Computed values

Rb3AuO (P63/mmc) by r²SCAN + spin-orbit coupling => valence spin splitting 0.00 meV, valence spin splitting coefficient α 0.00 eV Å, conduction spin splitting 0.00 meV, conduction spin splitting coefficient α 0.00 eV Å
BaGa2O4 (P63) by r²SCAN + spin-orbit coupling => valence spin splitting 0.00 meV, conduction spin splitting 0.00 meV
Li3VO4·6H2O (R3) by r²SCAN + spin-orbit coupling => valence spin splitting 2 meV, conduction spin splitting 0.00 meV
Li2AlBS4 (I-4) by r²SCAN + spin-orbit coupling => valence spin splitting 0.00 meV, valence spin splitting coefficient α 0.06 eV Å, conduction spin splitting 0.00 meV
BaAg2TiF8 (P2/m) by r²SCAN + spin-orbit coupling => valence spin splitting 0.00 meV, valence spin splitting coefficient α 0.00 eV Å, conduction spin splitting 0.00 meV, conduction spin splitting coefficient α 0.00 eV Å
K3NS2O6·H2O (P-1) by r²SCAN + spin-orbit coupling => valence spin splitting 0.00 meV, valence spin splitting coefficient α 0.00 eV Å, conduction spin splitting 0.00 meV, conduction spin splitting coefficient α 0.00 eV Å
K2SnCl4F2 (C2/m) by r²SCAN + spin-orbit coupling => valence spin splitting 0.00 meV, valence spin splitting coefficient α 0.00 eV Å, conduction spin splitting 0.00 meV, conduction spin splitting coefficient α 0.00 eV Å
Ca3Sb2 (Pnma) by r²SCAN + spin-orbit coupling => valence spin splitting 0.00 meV, valence spin splitting coefficient α 0.00 eV Å, conduction spin splitting 0.00 meV, conduction spin splitting coefficient α 0.00 eV Å